Simulation summary

trigonal SrNiOsO6 (space group P312) by r2SCAN+U → valence-band hole effective mass within the ab plane 2.3 m_0, hole mass parallel to the c-axis 14 m_0
rhombohedral Li3Tl3MnCl8 (space group R-3m) by r2SCAN+U+rVV10 → valence-band hole effective mass within the ab plane 2.5 m_0, hole mass parallel to the c-axis 2.1 m_0
orthorhombic Fe2AlO2(BO3) (space group Pbam) by r2SCAN+U → hole mass parallel to the c-axis 1.6 m_0
orthorhombic Mg14FeCrO16 (space group Pmmm) by r2SCAN+U → a-axis hole effective mass 5.5 m_0, hole mass parallel to the c-axis 29 m_0
monoclinic CaH3SBr3 (space group Cm) by r2SCAN+rVV10 → b-axis hole effective mass 4.9 m_0, effective mass of holes at 2° to the a-axis 5.2 m_0, hole effective mass at 2° from the c* axis 9.8 m_0
hexagonal K2NaAs (space group P6_3/mmc) by r2SCAN+rVV10 → valence-band hole effective mass within the ab plane 2.0 m_0, hole mass parallel to the c-axis 4.1 m_0
trigonal dysprosium oxysulfide (space group P-3m1) by r2SCAN → valence-band hole effective mass within the ab plane 0.78 m_0, hole mass parallel to the c-axis 5.0 m_0
rhombohedral SrRhF6 (space group R-3) by r2SCAN → valence-band hole effective mass within the ab plane 11 m_0, hole mass parallel to the c-axis 15 m_0
monoclinic SnMo5O8 (space group P2_1/c) by r2SCAN+U → effective mass of holes at an angle of 19° to [101] 5.2 m_0, effective mass of holes at an angle of 4° to [10−1] 10 m_0, b-axis hole effective mass 17 m_0
orthorhombic K2NbO2F3 (space group Pnma) by r2SCAN → b-axis hole effective mass 4.1 m_0
CsNpWO6 (space group Imma) by r2SCAN → hole mass parallel to the c-axis 1.3 m_0, b-axis hole effective mass 2.5 m_0, a-axis hole effective mass 3.9 m_0
rhombohedral Cs2K2ZnBi2 (space group R-3m) by r2SCAN+rVV10 → valence-band hole effective mass within the ab plane 1.7 m_0, hole mass parallel to the c-axis 2.4 m_0
BaPb(CO3)2 (space group C2/c) by r2SCAN → b-axis hole effective mass 1.9 m_0, effective mass of holes in the [101] direction 2.5 m_0
monoclinic Rb6AtCl5 (space group C2/m) by r2SCAN+rVV10 → hole effective mass at 4° from the c* axis 9.4 m_0, effective mass of holes at 4° to the a-axis 18 m_0, b-axis hole effective mass 25 m_0
triclinic K2AgPS4 (space group P-1) by r2SCAN+rVV10 → effective mass of holes at 12° to the b-axis 0.88 m_0, hole effective mass at 22° from the normal to the bc plane 2.1 m_0, hole effective mass at 2° from the c* axis 4.5 m_0
mottramite (lead copper vanadate hydroxide) by r2SCAN → hole mass parallel to the c-axis 4.9 m_0, b-axis hole effective mass 6.3 m_0, a-axis hole effective mass 7.1 m_0
monoclinic HfSnF6 (space group C2/m) by r2SCAN → b-axis hole effective mass 0.87 m_0, hole mass parallel to the c-axis 0.89 m_0, hole effective mass along a* 0.96 m_0
CIPS (CIPS) (space group Cc) by r2SCAN+rVV10 → a-axis hole effective mass 0.69 m_0, b-axis hole effective mass 0.77 m_0, effective mass of holes along c* 33 m_0
orthorhombic Sm2UO6 (space group Immm) by r2SCAN → a-axis hole effective mass 1.1 m_0, b-axis hole effective mass 1.9 m_0, hole mass parallel to the c-axis 2.4 m_0
beta-Ba3Ge4 (space group P42/mnm) by r2SCAN → valence-band hole effective mass within the ab plane 1.2 m_0, hole mass parallel to the c-axis 2.1 m_0
tetragonal Mg4Sb2O (space group I4/mmm) by r2SCAN → valence-band hole effective mass within the ab plane 0.71 m_0, hole mass parallel to the c-axis 0.19 m_0
monoclinic K2LiCu3F12 (space group C2) by r2SCAN → b-axis hole effective mass 12 m_0, effective mass of holes at 7° to the a-axis 12 m_0, hole effective mass at 7° from the c* axis 21 m_0
tetragonal Y2MoSiO8 (space group I-4) by r2SCAN → valence-band hole effective mass within the ab plane 7.3 m_0, hole mass parallel to the c-axis 6.4 m_0
orthorhombic CsGd2F7 (space group Cmmm) by r2SCAN → a-axis hole effective mass 3.7 m_0
orthorhombic Cs2TlMgCl5 (space group Immm) by r2SCAN+rVV10 → b-axis hole effective mass 0.89 m_0, a-axis hole effective mass 5.1 m_0, hole mass parallel to the c-axis 16 m_0
monoclinic germanium tetrachloride (space group P2_1/c) by r2SCAN+rVV10 → hole effective mass at 9° from the normal to the bc plane 6.7 m_0, b-axis hole effective mass 9.0 m_0, effective hole mass along a direction tilted 9° from the c axis 11 m_0
Ho3ReO7 (space group C2221) by r2SCAN → hole mass parallel to the c-axis 1.6 m_0, b-axis hole effective mass 4.6 m_0, a-axis hole effective mass 7.6 m_0
monoclinic CrWO4 (space group P2_1/c) by r2SCAN+U → effective mass of holes at an angle of 10° to [101] 0.78 m_0, effective mass of holes at an angle of 9° to [10−1] 3.0 m_0, b-axis hole effective mass 4.4 m_0
hexagonal manganese dioxide (space group P6_3mc) by r2SCAN+U+rVV10 → valence-band hole effective mass within the ab plane 3.4 m_0, hole mass parallel to the c-axis 18 m_0
KFeTiS3 (space group Cmcm) by r2SCAN → hole mass parallel to the c-axis 0.43 m_0, a-axis hole effective mass 8.4 m_0
monoclinic C5H8N10 (space group P2_1) by r2SCAN+rVV10 → hole mass parallel to the c-axis 32 m_0
trigonal Sr3Mg2Cu2Sb4 (space group P-3m1) by r2SCAN+rVV10 → valence-band hole effective mass within the ab plane 0.17 m_0, hole mass parallel to the c-axis 3.2 m_0